Compound, Symmetry, Method, Resistivity–mean free path product along the worst axis [×10⁻¹⁶ Ω m²]
Hf2CuGa3, R-3m, r²SCAN, 17.9
Hf4Ru3Pd, Pmmm, r²SCAN, 12.9
ordered Ga0.75Al0.25, Cmmm, r²SCAN, 6.11
BiSn4S7, Cm, r2SCAN+rVV10, 152